Computed values

Formula	Symmetry	Method	Remark	net spin moment [Bohr magnetons per atom]	experiment
Pt2AgSe3	P-3m1	HSE06 hybrid DFT	-	0.00	-
GaZn2Nb	P4/mmm	r2SCAN+rVV10	-	0.00	-
Ga5Ru3Sm2	Ibam	r2SCAN meta-GGA	4f moments left out; the magnetic order is undecided	0.05	-
monoclinic bismuth manganese trioxide	C2/c	r2SCAN meta-GGA	-	0.80	saturation moment per atom = 0.72 μB (monoclinic perovskite)